With DFT-HSE06, we obtain for O at the As position neighboring Be at the Ga position in AsGa (charge -1, spin 1/2, about Cs symmetry, nucleus: As with 4 Ga at 2.44 to 2.46 Å, 2.46 Å from the atom with the most spin, mean of 2 alike) (remark: this charge is never the stable one; the isotropic part lacks core polarization; in a test radical the isotropic part was over 25% off the all-electron value) a ⁷⁵As isotropic hyperfine coupling constant a_iso of 89.5 MHz and a b(⁷⁵As) (anisotropic hf term, A∥ = a + 2b) of 14.2 MHz.